Simulation summary

NbB$_2$ [P6/mmm, No. 191], Zn at an interstitial site; PBEsol on r²SCAN geometries (remark: not checked against measurements; it pushes an atom of B off its site); heat of solution of Zn from bulk zinc: 7.54 eV
extra Rh atom in borosilicate glass with four B to 15 Si, charge state -1, E$_F$ at midgap, averaged over the lowest-energy site of each cell; r²SCAN+rVV10 on r²SCAN geometries (remark: not checked against measurements; the glass is a bond-switching model); insertion energy relative to bulk Rh: 5.02 eV; solution energy relative to an isolated Rh atom: -0.76 eV
extra Sn atom in amorphous phosphosilicate with eight Si per P, charge 0 e, most stable site in each amorphous cell, cell-averaged; r²SCAN+rVV10 on r²SCAN geometries (remark: not checked against measurements; the glass is a bond-switching model); insertion energy relative to bulk Sn: 1.21 eV; solution energy relative to an isolated Sn atom: -2.18 eV
Pd2Si [P-62m], Sn on Pd's site, the lowest of the inequivalent sites; RPBE on r²SCAN geometries (remark: not checked against measurements); defect formation energy of dissolved Sn, chemical potentials fixed by bulk Sn and bulk Pd: 1.26 eV
HfC [Fm-3m], Si on C's site, rich limits set by the pure elements or spontaneous vacancies, ignoring other compounds; r2SCAN (remark: not checked against measurements); dissolution energy of Si from bulk Si (Hf-rich): 1.97 eV; dissolution energy of Si from bulk Si (C-rich): 3.41 eV
Rh atom dissolved interstitially in amorphous HfAl$_2$O$_5$, charge 0 e, most stable site in each amorphous cell, cell-averaged; DD-PBE0 on r²SCAN geometries (remark: not checked against measurements; a learned potential made the glass; the glass settled further in some cells); solution energy relative to an isolated Rh atom: -1.91 eV
Nb [Im$\bar{3}$m, No. 229], Zn at an interstitial site; r2SCAN (remark: not checked against measurements); heat of solution of Zn from bulk zinc: 2.78 eV
Al$_3$Sc [Pm$\bar{3}$m, No. 221], bound Br–vacancy pair, with the vacancy on the Al site,, Br adjacent to 4 Sc and 8 Al, including the cost of creating the Al vacancy, relative to gas-phase Br$_2$ and pure aluminum; RPBE on rescaled r²SCAN geometries (remark: not checked against measurements); solution energy E$_{sol}$ excluding zero-point energy: 2.13 eV; impurity solution energy after r2SCAN zero-point correction: 2.14 eV
non-crystalline ZrSiO$_4$, one Ne atom, lowest-energy interstitial site of one cell, centre 2.82 Å from the nearest pristine host atom, shortest contact with the host Ne···O 2.83 Å; PBE0-D3(BJ) on r²SCAN+rVV10 geometries (remark: not checked against measurements; a learned potential made the glass); E(host + dissolved gas) − E(host) − E(free gas): -0.06 eV
Al [Fm-3m], interstitial S, most stable site, S next to 4 Al, S taken from H2S with release of H2; r2SCAN (remark: not checked against measurements); solution energy E$_{sol}$ excluding zero-point energy: 2.31 eV; E$_{sol}$ (with ZPE): 2.24 eV
NbC [Fm$\bar{3}$m, No. 225], Au substitutional on C; PBEsol on r²SCAN geometries (remark: not checked against measurements; the ideal crystal is unstable in this method); defect formation energy of dissolved Au, carbon chemical potential from diamond, Au from its bulk: 4.30 eV
TiSi$_2$ [Cmcm, No. 63], Cd substitutional on Ti; optB86b-vdW on r²SCAN geometries (remark: not checked against measurements); defect formation energy of dissolved Cd, chemical potentials fixed by bulk Cd and bulk Ti: 5.09 eV